1. Mo3IrRuAl3 in P3m1: PBEsol incompressibility 210 GPa
2. MgAgCl3 in P-31m: PBEsol incompressibility 24 GPa
3. RhSn2 in Fm-3m: PET-MAD-S 1.6 (machine-learned potential) incompressibility 98 GPa
4. Si2SeS2 in Cc: MACE-MPA-0 (machine-learned potential) incompressibility 12 GPa